MgTeO4 (space group I-4) by HSE06 → atomic volume 22.6 Å^3/atom
Sr2Bi2O2S3 (space group C2/m) by PBEsol → mh* (harmonic average over directions) 0.514 m_e, Voigt–Reuss–Hill shear modulus 25.17 GPa, VRH-averaged elastic modulus E 64.67 GPa, Poisson's ratio (Hill) 0.285, longitudinal sound velocity vl (polycrystalline) 3.730 km s⁻¹
Hf2TaV3C4 (space group C2) by LDA (remark: doubtful: it includes the strain energy of another functional's geometry) → mixing enthalpy with respect to Immm HfV2C2 and Immm HfTa2C2 22.00 meV/atom
RuCu5 (space group R32) by PET-OMAD-S (machine-learned potential) → bulk elastic modulus 180 GPa
TaWMo4 (space group Cmmm), (010)-plane biaxial strain: -2% by PBEsol → frequency of the lowest Γ-point optical mode (negative values denote imaginary frequencies) 143.6 cm-1
HgSnSe (space group Cmme), (001)-plane biaxial strain: +2% by LDA → atomic volume 25.7 Å^3/atom
TaNb2Rh3 (space group P4/mmm) by PBEsol → frequency of the lowest Γ-point optical mode (negative values denote imaginary frequencies) 80.44 cm-1, 300 K lattice-scattering resistivity in the basal plane 15.62 uOhm cm, phonon-limited electrical resistivity ρc at 300 K 16.09 uOhm cm, electron-phonon coupling constant λ 0.778, mean free path of electrons at 300 K 5.045 nm
V2In (space group I4/mmm), (001)-plane biaxial strain: -1% by r²SCAN → DOS within ~0.2 eV of EF 0.616 states/eV per atom, mean magnitude of the group velocity on the Fermi surface 3.907 10⁵ m/s, E_strained − E_unstrained 2.878 meV/atom, mean in-plane normal stress in the tension-positive convention -2.924 GPa
WSn (space group P6/mmm) by PBEsol → atomic volume 21.0 Å^3/atom
EuMn2P2 (space group P-3m1), lattice parameters set to EuMn2As2 values by PET-OMat-S (machine-learned potential) (remark: without LO-TO splitting) → highest-frequency Γ mode without LO–TO splitting 353 cm-1
CdZn4Se2Te3 (space group R3m) by r²SCAN+D4 → atomic volume 27.0 Å^3/atom
stannite-type Cu2HgSiTe4 by B3LYP → theoretical smallest direct gap 1.132 eV
Ti4MgCd (space group Cmmm) by MS-B86bl (remark: doubtful: the average over energy may be far from the value at the Fermi level itself, and can even change the other way) → DOS within ~0.4 eV of EF 0.718 states/eV per atom
Ti4Al3Ag (space group I4/mmm) by HSE06 → E_form -0.30 eV/atom
In3GaAs4 (space group P-4m2) by r²SCAN → mass density 5.487 g/cm3, mean nearest-neighbour (NN) spacing 2.582 Å, lattice constant a 4.243 Å, lattice constant c 12.00 Å, average distance from the As site to its 4 nearest neighbors 2.599 Å
GaAlNAs (space group P3m1), at 9 GPa by r²SCAN → lattice constant a 3.478 Å, lattice constant c 5.844 Å, mass density 5.035 g/cm3, mean nearest-neighbour (NN) spacing 2.017 Å, shortest Al–X distance (X in the first shell) 1.850 Å, distance from Al to its farthest first-shell neighbor 1.850 Å